First-principles data

methylated amorphous SiO2 (a model of SiOCH), with 2.8 Si-CH3 and 1.4 OH per nm², carrying the product of O-H* + MoO2Br2 → O-MoO2Br* + HBr, reaction MoO2Br* + H2 → MoHO2* + HBr, 1.45 nm² cell by r2SCAN+rVV10 (remark: not checked against measurements; one patch of a glass that a learned potential made; the slab may have a lower form) -> activation barrier relative to the adsorbed state 1.49 eV, ΔE‡ relative to the separated reactants 1.44 eV, ΔE_rxn (separated reactants → adsorbed products) 1.23 eV, ΔEr for non-interacting reactants going to non-interacting products 1.56 eV, desorption energy of the gaseous by-product 0.32 eV
Si(001)-(2×1), bare except at the reaction site, reaction F* + H* → HF(g) (recombinative desorption) at neighbouring atoms of two dimers in one row (Ge-F and Ge-H), slab model with a 2.36 nm² lateral cell by r2SCAN+rVV10 (remark: this method missed its lab check on barriers; a state with two lone dangling bonds may have a lower, spin-polarized form) -> forward activation energy 1.61 eV, reverse barrier from the adsorbed products 0.40 eV